Calculated properties

formula & case & theory & remark & initial-state ΔBE(O 1s) vs. the O mean in the defect-free film [eV] & initial-state oxygen 1s core-electron binding energy minus that of the same atom without the defect [eV] \\
\hline
melt-quenched amorphous InGaZnO$_4$ (quench rate 270 K/ps) & O atom (neighbours Ga at 1.83 Å (which has 4 O), Ga at 1.86 Å (3 O), Zn at 1.97 Å (4 O); 3.02 Å from the defect) at an O vacancy (charge 0; the missing O was bonded to 1 In, 1 Ga and 1 Zn; nearest metals Zn at 1.3 Å, Ga at 2.0 Å, In at 2.4 Å, Ga at 3.2 Å and Ga at 3.5 Å) & r2SCAN meta-GGA & not checked against measurements; a learned potential made the glass; with the core hole its sign may differ & 0.33 & 0.59 \\